Simulation summary

the perovskite phase of BaTiO3 (fully relaxed, R3m, pseudocubic setting, a ≤ b ≤ c) was studied in LDA (remark: this method missed its lab check), where its cell length a equals 3.948 Å, its b lattice parameter equals 3.948 Å, its cell parameter along the c axis equals 3.948 Å and its volume per f.u. equals 61.54 Å³.
the gas-phase dissociative ionization e⁻ + SnCl3(dmae) → SnCl3 + dmae⁺ (rearranged) + 2 e⁻ (dmae: 2-dimethylaminoethoxo) was studied in PBE0-D3(BJ)//ωB97X-D3(BJ) (remark: not checked against measurements), where its E_th (thermochemical, 0 K) equals 8.48 eV.
Within r²SCAN, the (10-15)[1-210] symmetric tilt GB in hcp Re (remark: may depend on the cell's size) is found to have a nearest-neighbor Re-Re distance (shortest) of 2.49 Å.
Gd/Ta co-substituted HfO2 (monoclinic, P21/c) with cation fractions of 12.5% and 12.5%, respectively (cell and ions relaxed to zero stress, single Hf24Gd4Ta4O64 SQS cell) was studied in r²SCAN (remark: not checked against measurements), where its energy relative to the polar orthorhombic Pca2_1 phase equals -34.7 meV per formula unit.
the surface reaction CHCHCHCHC_ads → CHCCHCHC_ads + H_ads on single-crystal Ru(10-11) was studied in r2SCAN+rVV10//rev-vdW-DF2 (remark: the same calculation in rev-vdW-DF2 missed its lab check; the saddle is mainly another motion than the bond's breaking), where its forward activation barrier from the adsorbed reactant equals 0.81 eV.
Within binary-encounter-Bethe (BEB) theory on Hartree-Fock orbitals with an ωB97M-V threshold, gaseous iPr (name: isopropyl radical) (remark: not checked against measurements) is found to have a total electron-impact ionization cross section Q_ion(50 eV) of 7.89 Å², a total electron-impact ionization cross section Q_ion(70 eV) of 8.37 Å², a total electron-impact ionization cross section Q_ion(100 eV) of 8.12 Å², a total electron-impact ionization cross section Q_ion(200 eV) of 6.40 Å², a total electron-impact ionization cross section Q_ion(500 eV) of 3.72 Å² and a total electron-impact ionization cross section Q_ion(1000 eV) of 2.25 Å².
A F atom occupying a C lattice site complexed with a P atom occupying a Si lattice site in 4H-silicon carbide in #186 (4H polytype, charge +1, spin 1/2, on the hexagonal site of Si and the quasi-cubic site of C, about C1 symmetry, nucleus: P with 3 C at 1.84 to 1.87 Å, part of the defect, 3.23 Å from the atom with the most spin) was studied in HSE06 (remark: the isotropic part lacks core polarization), where its ³¹P HFC A_xx (principal value of smallest magnitude) equals 544 MHz, its ³¹P principal hyperfine coupling constant (intermediate in magnitude) equals 560 MHz and its ³¹P A-tensor principal component of greatest magnitude equals 646 MHz.
a near-interface V_O at the 4H-SiC(11-20)/SiO2 interface (at a depth of 3.9 Å in amorphous SiO2 from interface 1, 2-fold coordinated by Si) was studied in HISS (remark: one site in one model; one charge is only metastable; not converged with the cell's size; the same calculation in HSE06 missed its lab check), where its trap energy E_T − E_V for the +2/0 transition, with E_V of 4H-SiC equals -0.09 eV.
Within RPBE//rev-vdW-DF2, the elementary step C2H2_ad → 2 CH_ad on Rh(111) with an I precoverage of 4.0 × 10¹⁴ atoms/cm² (periodic surface cell of 1.01 square nanometres) (remark: only an estimate, as no saddle converged) is found to have a forward activation barrier from the adsorbed reactant of 0.54 eV and a transition-state energy relative to the separately adsorbed products of 0.98 eV.
Within ωB97M-V//ωB97X-D3(BJ), gaseous PtCl2(CO) (name: carbonyldichloroplatinum) is found to have a cation relaxation energy (E_relaxed − E_neutral geometry) of -0.17 eV and a ΔE_relax (anion, neutral geometry → anion geometry) of -0.65 eV.
A C atom occupying an O lattice site in ferroelectric lithium niobate was studied in HSE06 (remark: a further charge may be stable), where its most positive stable charge state equals 4 e and its lowest stable net charge equals -2 e.
An Al atom occupying a Si lattice site complexed with a H interstitial defect in β-silicon nitride (lowest-energy configuration for each charge state) was studied in HSE06 (remark: the pair may not be bound; not checked against measurements), where its CTL (0/-2) referenced to the valence band edge, cell volume changed hydrostatically by -1.5% equals 4.053 eV, its CTL (0/-2) referenced to the valence band edge, cell volume changed hydrostatically by +1.5% equals 3.983 eV, its CTL (0/-2) referenced to the valence band edge, -2% in-plane biaxial strain on (001) equals 4.116 eV, its CTL (0/-2) referenced to the valence band edge, +2% in-plane biaxial strain on (001) equals 3.903 eV, its thermodynamic transition level (0/-2) relative to the valence band maximum, uniaxial stress along [100] giving -1% strain, energetically preferred orientation equals 4.021 eV and its thermodynamic transition level (0/-2) relative to the valence band maximum, uniaxial stress along [100] giving +1% strain, energetically preferred orientation equals 3.980 eV.
Within LC-ωPBE-D3(BJ)/SMD//B3LYP-D4 with no outer waters, the aqueous conversion of [TaO(C6H4O2)(OH)2(H2O)]⁻ (distorted octahedral, singlet, ligand bound by 2 phenolic O) to [TaO(C6H4O2)(OH)2]⁻ (square pyramidal, singlet, ligand bound by 2 phenolic O) (balanced by liquid water; ligand, in any protonation state: catecholate) (remark: not checked against measurements) is found to have a standard Gibbs energy change (ΔG°, 25 °C) of 4.7 kJ mol⁻¹.
orthorhombic PdIrB in #43 (geometry optimized at the r²SCAN level, axis convention c < a < b) was studied in r²SCAN, where its resistivity–mean free path product for transport along a, constant-λ approximation equals 14.4 ×10⁻¹⁶ Ω m², its ρλ along the b axis at constant λ equals 25.5 ×10⁻¹⁶ Ω m², its ρ₀λ product along c (constant mean free path approximation) equals 14.3 ×10⁻¹⁶ Ω m² and its resistivity-mean free path product ρλ in the constant-λ approximation (from the orientationally averaged conductivity) equals 16.8 ×10⁻¹⁶ Ω m².
Within transition-state theory with Eckart tunneling on ωB97M-V//ωB97X-D3(BJ), the gas-phase reaction HfI4 + cyclo[OSiH2OSiH2OSiH2] → Hf(OSiH2OSiH2OSiH2I)I3 (second reactant: a molecular model of a siloxane ring of three Si; surface modeled: silica) (remark: not checked against measurements) is found to have a log₁₀ reaction probability per collision (100 °C, high-pressure limit) of -13.3, a log₁₀ reaction probability per collision (200 °C, high-pressure limit) of -11.6, a log₁₀ reaction probability per collision (300 °C, high-pressure limit) of -10.5 and a log₁₀ reaction probability per collision (400 °C, high-pressure limit) of -9.6.
Within binary-encounter-Bethe (BEB) theory on Hartree-Fock orbitals with an ωB97M-V threshold, gaseous TeO2F2 (name: difluorodioxotellurium) (remark: not checked against measurements) is found to have a total electron-impact ionization cross section Q_ion(15 eV) of 0.124 Å², a total electron-impact ionization cross section Q_ion(20 eV) of 1.02 Å², a total electron-impact ionization cross section Q_ion(30 eV) of 3.30 Å², a total electron-impact ionization cross section Q_ion(50 eV) of 5.83 Å², a total electron-impact ionization cross section Q_ion(70 eV) of 6.88 Å² and a total electron-impact ionization cross section Q_ion(100 eV) of 7.31 Å².
the surface reaction CNH2_ads → CNH_ads + H_ads on IrAl(110), Al/Ir termination was studied in optB88-vdW//rev-vdW-DF2 (remark: the same calculation in rev-vdW-DF2 missed its lab check), where its forward activation barrier from the adsorbed reactant equals 1.27 eV.
Within r²SCAN, Cl on O's site in amorphous In-Ga oxide (In:Ga = 1:5) (charge +1, as a chloride ion, with Cl bonded to In at 2.51 Å, Ga at 2.51 Å) (remark: a learned potential made the glass) is found to have a highest harmonic wavenumber of the defect with the host atoms frozen of 258 cm⁻¹ and a Bader charge on that Cl atom of -0.63 e.
Within rev-vdW-DF2, CHCCHC on (010)-oriented NiSi with a mixed Ni/Si terminating layer (crystal axes chosen so that b < a < c) (remark: the surface itself rearranges) is found to have a shortest interfacial C–Si bond, adsorbate C to surface Si of 1.85 Å, a shortest interfacial C–Ni bond, adsorbate C to surface Ni of 2.01 Å, a r_max(C–C), adsorbate-internal bonds of 1.49 Å and a d(C–H) in the adsorbate of 1.10 Å.
Within DD-RSH-CAM, P on S's site in zinc-blende CdS in F-43m (remark: a charge may not be stable; this method missed its lab check on levels) is found to have a full width at half maximum of the emission band at 300 K for electron capture at charge 0 of 0.39 eV.
Within LAK on r2SCAN geometries, an In atom (bonded to 4 O; 3.52 Å from the defect) at an O vacancy (charge 0; the missing O was bonded to 2 In, 1 Ga and 1 Zn; nearest metals Zn at 1.8 Å, In at 1.9 Å, In at 2.7 Å, Ga at 3.3 Å and Ga at 3.5 Å) in a-InGaZnO4 obtained at a quenching rate of 270 K ps⁻¹ (remark: such values missed their lab check, which had only other elements; a learned potential made the glass; includes a lasting rearrangement of the glass) is found to have a ¹¹⁵In quadrupole coupling C_Q (eQV_zz/h) of -137 MHz.
Within HSE06, the Sn vacancy in rutile tin dioxide in #136 (charge -2, spin 1, about Ci symmetry, nucleus: Sn with 6 O at 2.04 to 2.07 Å, 3.96 Å from the atom with the most spin, mean of 2 alike) (remark: this charge is never the stable one) is found to have a site spin magnetisation (Voronoi-cell integration) of 0.000 electrons.
Within LDA, TiO2 (anatase, 8 f.u. cell, 1 Si in place of Ti) ((001) film at -2% biaxial strain, space group P2, the ideal anatase cell's axes a ≤ b, single domain at 0 K and fixed strain) (remark: the same calculation in r2SCAN+rVV10 missed its lab check) is found to have an effective dielectric constant perpendicular to the film plane over a ±1 MV/cm field range of 23.7, an electric-field-induced polarisation normal to the film plane at 1 MV/cm of 2.01 μC cm⁻² and a capacitive energy density at 1 MV/cm (E ⊥ film plane) of 1.00 J/cm³.
Within rev-vdW-DF2, the band of the Si-H stretch of SiH bonded to three Si (2 modes per cell) at the reacting site after the step SbH3(g) → SbH2* + H* (at two bonded surface atoms (bare Si and bare Si)) on otherwise H-terminated Si(110) (slab model with a cell area of 1.3 nm²) (remark: the product may have lower forms) is found to have a bond length averaged over the stretching bonds of 1.508 Å.